r²SCAN predicts that NbCoSi in P6̄2m (remark: doubtful) has an electron-phonon resistivity at 300 K of 162.4 μΩ·cm. PBEsol predicts that Ca₂Pt₃Ag in R3̄m (in the unit cell of Ca₂Pt₃Cu) has an electron-phonon resistivity at 300 K of 21.6 μΩ·cm. r²SCAN gives Ca₂RhN₂ in I4/mmm an electron-phonon resistivity at 300 K of 39.6 μΩ·cm. PBEsol predicts that SrTi₂Pt₂ in I4/mmm (in the unit cell of SrZr₂Pt₂) has an electron-phonon resistivity at 300 K of 26.4 μΩ·cm. r²SCAN gives TaAu₅ in P4/mmm (remark: doubtful) an electron-phonon resistivity at 300 K of 13.3 μΩ·cm. PBEsol predicts that PtAl₃ in P3̄m1 has an electron-phonon resistivity at 300 K of 10.7 μΩ·cm. PBEsol predicts that CaGe₂Ir₂ in I4/mmm has an electron-phonon resistivity at 300 K of 25.9 μΩ·cm. PBEsol predicts that Sc₃O in P6₃22 has an electron-phonon resistivity at 300 K of 82.5 μΩ·cm. PBEsol predicts that W₅MoSi₂ in P4̄m2 (in the unit cell of V₅MoSi₂) has an electron-phonon resistivity at 300 K of 8.4 μΩ·cm. r²SCAN gives TaAuZn₄ in P6/mmm an electron-phonon resistivity at 300 K of 22.8 μΩ·cm. PBEsol gives HfTiNbC₃ in I4mm an electron-phonon resistivity at 300 K of 19.4 μΩ·cm. PBEsol predicts that Mo₃Ru₂Cu₃ in P4̄m2 has an electron-phonon resistivity at 300 K of 75.9 μΩ·cm. PBEsol predicts that IrB in Pnma has an electron-phonon resistivity at 300 K of 11.5 μΩ·cm. PBEsol predicts that YScRhNi in F-43m has an electron-phonon resistivity at 300 K of 9.0 μΩ·cm. r²SCAN gives AgCu₂Al in I4/mmm an electron-phonon resistivity at 300 K of 5.0 μΩ·cm. r²SCAN gives HfRu2Si2 in I4/mmm (on the lattice of HfNi2Si2) an electron-phonon resistivity at 300 K of 15.2 μΩ·cm.